Calculated properties

diamond (C), C_i-Ge_C complex, charge +1, spin 1/2, about C1 symmetry, nucleus: C with 3 C at 1.30 to 1.44 Å, part of the defect and with the most spin | hybrid DFT (HSE06) | carbon-13 contact hyperfine coupling 109 MHz | b(¹³C) (where A∥ = a + 2b) 62.7 MHz | integrated spin magnetization in the atom's Voronoi volume 0.523 electrons | site-projected net spin of s character (PAW sphere) 0.026 electrons | p-projected spin magnetization within the atom's PAW sphere 0.334 electrons
zinc-blende SiC, Mn_Si center, 3C polytype, charge +1, spin 1, about Td symmetry, nucleus: C with 4 Si at 1.88 to 1.89 Å, 3.62 Å from the atom with the most spin, mean of 12 alike | PBEsol on HSE06 geometries (remark: may be spin-contaminated) | carbon-13 contact hyperfine coupling 0.42 MHz | b(¹³C) (where A∥ = a + 2b) 0.54 MHz | integrated spin magnetization in the atom's Voronoi volume 0.001 electrons